- (110) NdPt₄Ge₁₂ surface [Im3̄, #204]: r2SCAN surface formation energy 1.1 J m⁻²
- (101̄0) Mg₁₀Pd₉Au₂ surface [P3̄, #147]: r2SCAN surface formation energy 1.2 J m⁻²
- (001) Cs₂Ru₃Rh₃P₅ surface [I4̄m2, #119], alt. termination: r2SCAN+rVV10 surface formation energy 0.8 J m⁻²
- portlandite (calcium hydroxide), (0001) surface: r2SCAN+rVV10 surface formation energy 0.2 J m⁻² [lab value: Ca(OH)2 (P-3m1): mean surface energy = 1.18 J/m² (296 K, total surface energy (enthalpy), heat of solution)]